Simulation summary

AlAgCaLi (space group F-43m), at 2.5 GPa; DFT-PBE; lowest ω_opt(Γ) (< 0 if imaginary): 124.9 1/cm
PtIr (space group R-3m), +1.5% biaxial strain in the (10-10) plane; DFT (r2SCAN); lowest ω_opt(Γ) (< 0 if imaginary): 102.1 1/cm
rock-salt CaTe (space group Fm-3m), +2% uniaxial strain along [001]; DFT-PBEsol; lowest ω_opt(Γ) (< 0 if imaginary): 138.2 1/cm
half-Heusler CoZrAs; DFT-PBE; lowest ω_opt(Γ) (< 0 if imaginary): 213.2 1/cm
InGaSe2 (space group P-3m1); PBE+D3(BJ); lowest ω_opt(Γ) (< 0 if imaginary): 17.83 1/cm
CuSnCd2O4 (space group P4mm); MACE-MPA-0 (machine-learned potential) (remark: doubtful: it relaxed to a cell whose proportions differ from the given one's by over 8%); lowest ω_opt(Γ) (< 0 if imaginary): -35.00 1/cm
AuIrTi6 (space group Pm-3); PET-MAD-S 1.6 (machine-learned potential); lowest ω_opt(Γ) (< 0 if imaginary): 111.3 1/cm
wurtzite CdTe (space group P63mc); DFT (r2SCAN); lowest ω_opt(Γ) (< 0 if imaginary): 28.45 1/cm
Pt2Si3 (space group P63/mmc); DFT-PBE; lowest ω_opt(Γ) (< 0 if imaginary): -27.22 1/cm
In8N5As3 (space group Pm); PET-OMat-S (machine-learned potential); lowest ω_opt(Γ) (< 0 if imaginary): 38.41 1/cm
ScBiSe2Te, sheet; PET-OMat-S (machine-learned potential); lowest ω_opt(Γ) (< 0 if imaginary): 47.36 1/cm
PtZrGe (space group F-43m); PET-OMat-S+D3(BJ) (machine-learned potential); lowest ω_opt(Γ) (< 0 if imaginary): 177.5 1/cm